Task: estimate the B2GP-PLYP-D3(BJ)//ωB97X-D3(BJ) result for the gas-phase dissociation AsCl2(NHMe) → AsCl2 + NHMe (remark: not checked against measurements).
Answer: bond strength (BDE, 0 K) 2.79 eV

Q: What does CCSD(T)//ωB97X-D3(BJ) give for the gas-phase dissociation Ta(O)Me2 → TaMe2 + O (remark: not checked against measurements; spin-contaminated)?
A: The bond strength (BDE, 0 K) is 8.35 eV.

Task: estimate the PBE0-D3(BJ)//ωB97X-D3(BJ) result for the gas-phase dissociation SnMe2(NH2) → SnMe(NH2) + CH3 (remark: not checked against measurements).
Answer: bond strength (BDE, 0 K) 1.27 eV

Task: estimate the ωB97M-V//ωB97X-D3(BJ) result for the gas-phase dissociation PhNHMe → C7H8N (SMILES C[N]c1ccccc1) + H (parent molecule: N-methylaniline) (remark: not checked against measurements).
Answer: bond strength (BDE, 0 K) 3.77 eV

Q: What does ωB97M-V//ωB97X-D3(BJ) give for the gas-phase dissociation InMe(NMe2)2 → In(NMe2)2 + CH3 (remark: not checked against measurements)?
A: The bond strength (BDE, 0 K) is 2.73 eV.

Q: What does PBE0-D3(BJ)//ωB97X-D3(BJ) give for the gas-phase dissociation AgI → Ag + I (remark: not checked against measurements; includes a large, rough spin-orbit shift)?
A: The bond strength (BDE, 0 K) is 2.39 eV.

Task: estimate the r2SCAN-D4//ωB97X-D3(BJ) result for the gas-phase dissociation FeCpCl(CO) → FeCp(CO) + Cl (remark: not checked against measurements; a ground state's spin is unsure).
Answer: bond strength (BDE, 0 K) 3.48 eV

Task: estimate the PBE0-D3(BJ)//ωB97X-D3(BJ) result for bond scission in a free Pt(O2CH)2 molecule to form Pt(O2CH) and O2CH (remark: not checked against measurements).
Answer: bond strength (BDE, 0 K) 4.58 eV

Q: What does r2SCAN-D4//ωB97X-D3(BJ) give for the gas-phase dissociation Ni(OH)(Me-amd) → Ni(Me-amd) + OH (Me-amd: N,N'-dimethylacetamidinato) (remark: not checked against measurements)?
A: The bond strength (BDE, 0 K) is 4.11 eV.

Task: estimate the r2SCAN-D4//ωB97X-D3(BJ) result for the gas-phase dissociation Zr(SiMe3)Cl3 → Zr(SiMe3)Cl2 + Cl (remark: not checked against measurements).
Answer: bond strength (BDE, 0 K) 5.30 eV

Task: estimate the PBE0-D3(BJ)//ωB97X-D3(BJ) result for the dissociation of AlCl(NCO) into Al(NCO) and Cl in the gas phase (remark: not checked against measurements).
Answer: bond strength (BDE, 0 K) 3.17 eV

Task: estimate the PBE0-D3(BJ)//ωB97X-D3(BJ) result for the gas-phase dissociation RhCp(C2Me2)(CO) → Rh(C2Me2)(CO) + Cp (C2Me2: 2-butyne) (remark: not checked against measurements).
Answer: bond strength (BDE, 0 K) 3.32 eV

Task: estimate the B2GP-PLYP-D3(BJ)//ωB97X-D3(BJ) result for the dissociation of ZnClI into ZnI and Cl in the gas phase (remark: not checked against measurements).
Answer: bond strength (BDE, 0 K) 4.24 eV

Q: What does ωB97M-V//ωB97X-D3(BJ) give for the dissociation of SiH(NH2)3 into Si(NH2)3 and H in the gas phase (remark: not checked against measurements)?
A: The bond strength (BDE, 0 K) is 4.09 eV.

Task: estimate the r2SCAN-D4//ωB97X-D3(BJ) result for the gas-phase dissociation YMe2(OH) → YMe2 + OH (remark: not checked against measurements).
Answer: bond strength (BDE, 0 K) 5.23 eV

Task: estimate the B2GP-PLYP-D3(BJ)//ωB97X-D3(BJ) result for the gas-phase dissociation FeCp(CO)2 → Fe(CO)2 + Cp (remark: not checked against measurements; spin-contaminated).
Answer: bond strength (BDE, 0 K) 3.99 eV

Q: What does CCSD(T)//ωB97X-D3(BJ) give for the gas-phase dissociation pyridine → C5H4N (SMILES [c]1ccncc1) + H (remark: not checked against measurements)?
A: The bond strength (BDE, 0 K) is 4.77 eV.

Task: estimate the CCSD(T)//ωB97X-D3(BJ) result for the gas-phase dissociation InCl2(SMe) → InCl2 + SMe (remark: not checked against measurements).
Answer: bond strength (BDE, 0 K) 2.83 eV

Q: What does ωB97M-V//ωB97X-D3(BJ) give for the dissociation of MoO2Cl into MoOCl and O in the gas phase (remark: not checked against measurements)?
A: The bond strength (BDE, 0 K) is 6.05 eV.

Q: What does CCSD(T)//ωB97X-D3(BJ) give for the dissociation of AlCl2(NCO) into AlCl(NCO) and Cl in the gas phase (remark: not checked against measurements)?
A: The bond strength (BDE, 0 K) is 5.03 eV.

Task: estimate the PBE0-D3(BJ)//ωB97X-D3(BJ) result for the gas-phase dissociation 1,3-C4F6 → CF2CFCFCF + F (parent molecule: hexafluoro-1,3-butadiene) (remark: not checked against measurements).
Answer: bond strength (BDE, 0 K) 5.40 eV

Task: estimate the CCSD(T)//ωB97X-D3(BJ) result for the gas-phase dissociation ZnMe(OSiH3) → Zn(OSiH3) + CH3 (remark: not checked against measurements).
Answer: bond strength (BDE, 0 K) 3.36 eV

Task: estimate the r2SCAN-D4//ωB97X-D3(BJ) result for the gas-phase dissociation MoO2FCl → MoOFCl + O (remark: not checked against measurements).
Answer: bond strength (BDE, 0 K) 6.52 eV

Task: estimate the ωB97M-V//ωB97X-D3(BJ) result for the gas-phase dissociation SiI(OMe)3 → SiI(OMe)2 + OCH3 (remark: not checked against measurements).
Answer: bond strength (BDE, 0 K) 5.12 eV